Computed values

copper gallium sulfide (space group Fdd2) by PBEsol -> calculated energy gap 0.84 eV; vs experiment: CuGaS2 (I-42d): band gap = 2.43 eV
InAlPSb (space group Pmm2), uniaxial strain ε = -3% along [001] by HSE06@PBE -> calculated energy gap 0.95 eV
Ag2HgGe (space group F-43m), on the lattice of Ag2HgSn by revPBE -> calculated energy gap 0.00 eV
Mg2AsI (space group R3m) by optB88-vdW -> calculated energy gap 0.86 eV
SnSiO4 (space group P2), uniaxial strain ε = -2% along [010] by HSE06@PBE -> calculated energy gap 4.02 eV
Li6Hf2O7 (space group C2/c), (001)-plane biaxial strain: -3% by HSE06@PBE -> calculated energy gap 5.97 eV
NaInSe2 (space group R-3m), +2.4% [1-100] uniaxial strain, lateral dimensions fixed by GLLB-SC -> calculated energy gap 2.20 eV
CsKCl2 (space group R-3m) by PBE -> calculated energy gap 4.87 eV
wurtzite H4NF by GW (G₀W₀@PBE) -> calculated energy gap 9.54 eV
titanium dioxide (space group P6222) by PBEsol -> calculated energy gap 3.32 eV; vs experiment: TiO2 (phase not stated): band gap = 3.0 eV (298 K)
WTeO6, nanosheet by HSE06 -> calculated energy gap 0.00 eV
HfO2 (space group P42/nmc) by GW (G₀W₀@PBE) -> calculated energy gap 6.34 eV; vs experiment: HfO2 (monoclinic, P21/c): band gap = 6.0 eV (approximate)
Na2AlBC2 (space group P-6m2), under 4 GPa by PBEsol -> calculated energy gap 0.00 eV
AgTiV2O6 (space group Cm) by r2SCAN -> calculated energy gap 0.29 eV
cubic strontium titanate (space group Pm-3m), (001)-plane biaxial strain: +0.5% by HSE06 -> calculated energy gap 3.21 eV; vs experiment: unstrained SrTiO3 (Pm-3m): band gap = 3.2 eV (bulk)
RhAg4 (space group P-1), with the lattice vectors of CoAg4 by PBE -> calculated energy gap 0.00 eV